| formula | case | method | remark | initial-state oxygen 1s core-electron binding energy minus its mean value in the film without defects [eV] |
|---|---|---|---|---|
| InGaZnO₄ in a low-density amorphous state at 5.24 g/cm³ | O atom (neighbours Ga at 1.81 Å (which has 4 O), Zn at 1.87 Å (3 O), Zn at 1.98 Å (4 O)), pristine, quenched model 6 | DFT (r2SCAN) | not checked against measurements; a learned potential made the glass | 0.05 |